First-principles data

Compound & Space group & Theory & Minimum distance between any two atoms [Å] \\
\hline
Ni$_{3}$Al$_{4}$ & C2/m & DFT (PBEsol) & 2.377 \\
Ga$_{2}$Al$_{3}$P$_{3}$As$_{2}$ & Cm & DFT (PBEsol) & 2.361 \\
cadmium pyrovanadate & C2/m & DFT (PBE) & 1.710 \\
Al$_{4}$PAs$_{3}$ & Cm & DFT (r2SCAN) & 2.388 \\
TiWGa$_{6}$ & C2/m & DFT (PBE) & 2.676 \\
SrLaI$_{4}$ & C2/c & DFT (PBE) & 3.329 \\
ScCu2AlO4 & C2/m & DFT (PBEsol) & 1.833 \\
BiSb$_{3}$Te$_{6}$ & Cm & DFT (PBEsol) & 2.868 \\
CoNiGeSi & P2$_{1}$ & DFT (PBE) & 2.320 \\
LiCo2GaO4 & C2/m & DFT (PBEsol) & 1.887 \\
Al$_{5}$P$_{2}$As$_{3}$ & Cm & DFT (PBEsol) & 2.374 \\
TiNbGe$_{2}$Si$_{2}$ & C2 & DFT (PBEsol) & 2.556 \\